r2SCAN gives Rb3Cu4O8 [P-1] a mass density of 4.23 g cm⁻³, an energy above the convex hull of competing phases of 33 meV atom⁻¹, a cohesive energy of 3.69 eV atom⁻¹ and a density of states at the Fermi level of 0.47 per eV per atom.
r2SCAN gives CdClF [P4/nmm, tetragonal] a mass density of 5.36 g cm⁻³, an energy above the convex hull of competing phases of 76 meV atom⁻¹ and a cohesive energy of 2.94 eV atom⁻¹.